* hexagonal Lu2RbCsO4 (#187): r2SCAN (remark: without LO-TO splitting) highest-frequency Γ mode without LO–TO splitting 492 cm^-1
* trigonal Au9Pd2Li (#164): r2SCAN (remark: without LO-TO splitting) highest-frequency Γ mode without LO–TO splitting 273 cm^-1